Simulation summary

crystal, symmetry, case, theory, result
PdK₂S₂, Cmc2₁, -, LDA, electron effective mass m* 0.71 m₀
RuOsP₄, P2/m, "Mn replacing Ru (Mn_Ru), 1 in 8", PBEsol+DMFT, largest persistent d-electron local moment in the paramagnet 1.560 μ_B; largest instantaneous d-shell magnetic moment 2.227 μ_B
Mg3Y3PdCuAl, P3, "neutral Al-on-Mg antisite, 27-atom cell", HSE06, electronic density of states near the Fermi level (within about 0.4 eV) 0.571 states/eV per atom
V2PdAuS4, P-3m1, "In substituting for V, 1 in 8", r2SCAN+rVV10, ΔE_sub 4.14 eV